Relaxed structures from a DFT study of the gas-phase ligand exchange MoO2I2 + Al(N(CH3)2)3 → MoO2(N(CH3)2)I + Al(N(CH3)2)2I

They can include metastable forms and fragments. Learned potentials proposed many of the starting structures.

The products' complex (1 Al, 6 C, 18 H, 2 I, 1 Mo, 3 N and 2 O atoms, singlet), relaxed in ωB97X-D3(BJ):
33
pbc="F F F"
Mo 0.807 -1.338 0.411
I 2.886 -1.234 -1.268
I -0.871 0.96 3.548
O -0.905 -0.753 0.382
O 1.424 -1.619 1.914
Al -0.837 0.918 1.062
C -2.404 3.301 0.822
H -2.043 4.179 0.248
H -2.052 3.409 1.859
H -3.511 3.356 0.84
N -1.942 2.053 0.252
C -2.423 1.844 -1.096
H -2.119 0.853 -1.472
H -2.039 2.607 -1.805
H -3.529 1.884 -1.145
C 1.241 -4.271 0.133
H 2.108 -4.424 -0.534
H 1.601 -4.156 1.163
H 0.583 -5.154 0.07
N 0.508 -3.085 -0.28
C -0.123 -3.211 -1.584
H 0.644 -3.332 -2.37
H -0.79 -4.089 -1.589
H -0.724 -2.317 -1.807
C 2.112 1.358 1.337
H 3.092 1.115 0.894
H 2.04 2.453 1.452
H 2.042 0.901 2.332
N 1.024 0.868 0.479
C 1.049 1.589 -0.809
H 2.042 1.519 -1.278
H 0.311 1.166 -1.505
H 0.797 2.65 -0.655

The reactants' complex (1 Al, 6 C, 18 H, 2 I, 1 Mo, 3 N and 2 O atoms, singlet), relaxed in ωB97X-D3(BJ):
33
pbc="F F F"
Mo -1.904 1.91 -0.636
I -3.308 3.049 -2.516
I -4.134 1.849 0.824
O -0.905 0.884 -1.674
O -0.988 3.105 0.024
Al 0.195 -0.032 -0.508
C 1.62 -2.472 -0.693
H 1.461 -3.334 -0.013
H 2.064 -2.872 -1.626
H 2.371 -1.813 -0.23
N 0.393 -1.746 -0.955
C -0.589 -2.552 -1.647
H -0.162 -3.009 -2.561
H -1.447 -1.941 -1.97
H -0.979 -3.383 -1.023
C 2.048 2.137 -0.754
H 3.081 2.004 -1.135
H 1.401 2.334 -1.624
H 2.044 3.051 -0.127
N 1.585 0.978 -0.022
C 2.405 0.682 1.131
H 2.023 -0.2 1.674
H 2.429 1.525 1.854
H 3.458 0.463 0.857
C -2.172 -0.86 0.798
H -3.027 -0.689 1.468
H -2.559 -1.111 -0.199
H -1.588 -1.72 1.161
N -1.305 0.33 0.733
C -0.95 0.778 2.086
H -1.841 1.123 2.634
H -0.501 -0.062 2.643
H -0.218 1.593 2.025

An intermediate (1 Al, 6 C, 18 H, 2 I, 1 Mo, 3 N and 2 O atoms, singlet), relaxed in ωB97X-D3(BJ):
33
pbc="F F F"
Mo 0.131 1.416 2.873
I -2.32 0.599 1.712
I -1.528 2.232 4.773
O 0.924 0.129 3.56
O 1.146 2.742 2.902
Al -0.547 -0.255 -0.015
C -0.169 -0.193 -2.787
H -0.746 -0.688 -3.594
H 0.348 0.675 -3.249
H 0.606 -0.903 -2.456
N -1.017 0.204 -1.679
C -2.035 1.145 -2.084
H -1.602 2.084 -2.492
H -2.681 1.42 -1.236
H -2.689 0.725 -2.874
C 0.594 -2.502 1.417
H 1.533 -3.038 1.171
H 0.837 -1.727 2.157
H -0.071 -3.229 1.923
N -0.029 -1.94 0.237
C -0.445 -2.977 -0.691
H -0.983 -2.545 -1.547
H -1.121 -3.71 -0.207
H 0.422 -3.545 -1.085
C 0.419 2.347 0.084
H 0.64 2.21 -0.985
H -0.63 2.665 0.171
H 1.066 3.133 0.5
N 0.629 1.069 0.812
C 2.057 0.687 0.699
H 2.32 0.563 -0.365
H 2.703 1.465 1.136
H 2.236 -0.261 1.217
